Task: estimate the r2SCAN+rVV10 result for calcium lead arsenide (CaPb2As2) in R-3m, No. 166.
Answer: DOS at the Fermi level 0.018 per eV per atom

Task: estimate the DFT-r2SCAN result for Ta2PdPt6 in C2/m.
Answer: DOS at the Fermi level 0.47 per eV per atom